## Ba3SiO5 (I4/mcm), Ni substituting for Si, 1 in 4
HSE06 results
substitutional energy: 8.4 eV

## LaSrGe4 (#119), neutral Sr vacancy, relative to the pure elements, supercell of 30 atoms
r2SCAN+SOC results
remark: doubtful: it includes the strain energy of another functional's geometry
ΔEf: 3.0 eV

## PdPtTe3Se (#156), isolated sheet, 1L
MS-B86bl results
remark: doubtful
density of states N(E) averaged over approximately EF ± 0.2 eV: 0.617 states/eV per atom

## YTaGe (P4/nmm), (100) surface, 4.0 Å film
r2SCAN results
density of states N(E) averaged over approximately EF ± 0.2 eV: 1.109 states/eV per atom

## EuH2 (#62), (010) face, 3.6-Å-thick slab
r2SCAN results
remark: doubtful: it includes the strain energy of another functional's geometry
surface energy γ: 0.7 J m⁻²

## BiCuBa (#109)
PBEsol results
remark: without LO-TO splitting
highest Γ-point phonon frequency: 152 cm⁻¹

## NiPtFe2 (#139), substitutional Zn impurity at the Fe site, 1 of 16 replaced
N12 results
remark: doubtful
total spin moment ms of the cell: 46.65 μB

## InPdSr (#187), neutral Pd vacancy, supercell size: 36 atoms
r2SCAN+SOC results
density of states N(E) averaged over approximately EF ± 0.4 eV: 0.614 states/eV per atom